First-principles data

Formula  Space group  Functional  Remark  Result
MgV3O8  Cm  r2SCAN+U  has imaginary modes  most imaginary phonon frequency -343 cm⁻¹; largest phonon frequency in the Brillouin zone 1059 cm⁻¹; highest longitudinal-optic mode frequency at the Brillouin zone centre 1054 cm⁻¹
orthorhombic CrOF  Cmcm  r2SCAN+U+rVV10  has imaginary modes  most imaginary phonon frequency -21 cm⁻¹; largest phonon frequency in the Brillouin zone 723 cm⁻¹; highest longitudinal-optic mode frequency at the Brillouin zone centre 705 cm⁻¹
cubic double perovskite Pb2MgWO6  -  r2SCAN  has imaginary modes  most imaginary phonon frequency -125 cm⁻¹; largest phonon frequency in the Brillouin zone 849 cm⁻¹
orthorhombic Sr2SiO4  -  r2SCAN  has imaginary modes  most imaginary phonon frequency -61 cm⁻¹; largest phonon frequency in the Brillouin zone 1033 cm⁻¹; highest longitudinal-optic mode frequency at the Brillouin zone centre 1033 cm⁻¹
orthorhombic BaSrMnSe3  Cmcm  r2SCAN+rVV10  has imaginary modes  most imaginary phonon frequency -30 cm⁻¹; largest phonon frequency in the Brillouin zone 244 cm⁻¹; highest longitudinal-optic mode frequency at the Brillouin zone centre 243 cm⁻¹
orthorhombic LaF3  Pmmn  r2SCAN  has imaginary modes  most imaginary phonon frequency -116 cm⁻¹; largest phonon frequency in the Brillouin zone 483 cm⁻¹; highest longitudinal-optic mode frequency at the Brillouin zone centre 477 cm⁻¹
Sc5TeSe4  Immm  r2SCAN  has imaginary modes  most imaginary phonon frequency -38 cm⁻¹; largest phonon frequency in the Brillouin zone 289 cm⁻¹
tetragonal K2Ce(PO4)2  I4_1/amd  r2SCAN  has imaginary modes  most imaginary phonon frequency -50 cm⁻¹; largest phonon frequency in the Brillouin zone 1142 cm⁻¹
WMo2Te6  P3m1  r2SCAN+rVV10  has imaginary modes  most imaginary phonon frequency -8 cm⁻¹; largest phonon frequency in the Brillouin zone 293 cm⁻¹
triclinic CaVO3  P-1  r2SCAN+U  has imaginary modes  most imaginary phonon frequency -20 cm⁻¹; largest phonon frequency in the Brillouin zone 806 cm⁻¹; highest longitudinal-optic mode frequency at the Brillouin zone centre 804 cm⁻¹
Sc5NCl8  C2/m  r2SCAN  has imaginary modes  most imaginary phonon frequency -226 cm⁻¹
orthorhombic CoSnS  Pmn2_1  r2SCAN  has imaginary modes  most imaginary phonon frequency -102 cm⁻¹; largest phonon frequency in the Brillouin zone 373 cm⁻¹
orthorhombic CaLaGa3O7  Cmm2  r2SCAN  has imaginary modes  most imaginary phonon frequency -30 cm⁻¹; largest phonon frequency in the Brillouin zone 807 cm⁻¹; highest longitudinal-optic mode frequency at the Brillouin zone centre 807 cm⁻¹
orthorhombic MnCl2·H2O  Pnma  r2SCAN+U+rVV10  has imaginary modes  most imaginary phonon frequency -31 cm⁻¹; largest phonon frequency in the Brillouin zone 3673 cm⁻¹; highest longitudinal-optic mode frequency at the Brillouin zone centre 3673 cm⁻¹
triclinic SrFe2IrO6(O2)  P-1  r2SCAN+U  has imaginary modes  most imaginary phonon frequency -34 cm⁻¹
NbV3O10  P-4m2  r2SCAN+rVV10  has imaginary modes  most imaginary phonon frequency -157 cm⁻¹; largest phonon frequency in the Brillouin zone 1068 cm⁻¹; highest longitudinal-optic mode frequency at the Brillouin zone centre 1041 cm⁻¹